α-cristobalite SiO2(101) surface with 4.9 OCH3 groups per nm², (dimethylamino)trimethylsilane adsorbed, slab cell with a surface area of 1.63 nm² | r²SCAN+rVV10 (remark: a lower, reacted state exists) | change in surface dipole moment per simulation cell upon adsorption (positive when its positive end faces outward) -0.18 e Å | ΔE_ZPE of adsorption 0.04 eV | entropy change on adsorption (harmonic approximation, 250 °C, 1 bar) -181 J/(mol K)
Cl/NH-terminated β-Si3N4(0001) (6.0 Cl nm⁻², 6.0 NH nm⁻²), (dimethylamino)trimethylsilane adsorbed, slab cell with a surface area of 1.50 nm² | r²SCAN+rVV10 | change in surface dipole moment per simulation cell upon adsorption (positive when its positive end faces outward) 0.07 e Å | ΔE_ZPE of adsorption 0.01 eV | entropy change on adsorption (harmonic approximation, 250 °C, 1 bar) -159 J/(mol K)
bare Ru(0001), dicarbonyl(cyclopentadienyl)cobalt adsorbed, 1.01 nm² cell | r²SCAN+rVV10 | change in surface dipole moment per simulation cell upon adsorption (positive when its positive end faces outward) 0.48 e Å | adsorption-induced work function change -0.89 eV | ΔE_ZPE of adsorption -0.05 eV | entropy change on adsorption (harmonic approximation, 250 °C, 1 bar) -219 J/(mol K)